First-principles data

Compound  Method  Remark  Activation barrier from the adsorbed reactant [eV]
the reaction SiClI* → SiCl* + I* on Si-terminated TaSi2(10-12)  r2SCAN+rVV10//rev-vdW-DF2  the same calculation in rev-vdW-DF2 missed its lab check  0.04
SiF2I* → SiFI* + F* step on ruthenium/silicon-terminated CsCl-type RuSi(110)  optB88-vdW//rev-vdW-DF2  the same calculation in rev-vdW-DF2 missed its lab check  1.14